Computed values

compound; space group; system; theory; result; experimental value
Mo7Cu; P4/mmm; on the lattice of Mo7Ag; HSE06; calculated band gap 0.0 eV; -
LiRuF6; P312; under biaxial strain of +1.2% in the (0001) plane; LDA; maximum spin magnetic moment on a single atom 1.484 Bohr magnetons; -
TiVMoSnS8; P2/m; -; r2SCAN+D3(BJ); "ρ_calc 4.016 g/cm3; avg. NN distance r_NN 2.424 Å; lattice constant a 6.129 Å; cell parameter along the b axis 3.392 Å; unit cell dimension c 11.34 Å; interaxial angle β in the conventional cell 90.00 °"; -
hexagonal Al4SiC4; -; +1% strain applied along the [1-100] axis; r²SCAN; lowest ω_opt(Γ) (< 0 if imaginary) 84.59 1/cm; -
4H-SiC; -; under biaxial strain of +1.5% in the (10-10) plane; WC; calculated smallest direct gap 3.197 eV; unstrained SiC (cubic, F-43m): smallest direct gap = 6.0 eV (300 K)
W3MoSe8; P-6m2; under biaxial strain of +2.4% in the (0001) plane; PBE0; calculated band gap 1.7 eV; -
FrNa2AsO4; I-42m; -; r²SCAN; volume per atom 17 A^3/atom; -
ReIr5; Cmmm; under biaxial strain of +1.5% in the (001) plane; LDA; volume per atom 14 A^3/atom; -